First-principles data

Crystal & System & Method & Remark & Energy of the heaped or upright form less the flat-lying form [eV] \\
\hline
a 6-atom Ni cluster on hydroxylated monoclinic HfO2(-111), with 2.3 terminal OH and 2.3 bridging OH per nm² & unreacted with the surface & HSE06+D3(BJ)//r2SCAN+rVV10 & the same calculation in r2SCAN+rVV10 missed its lab check & -0.58 \\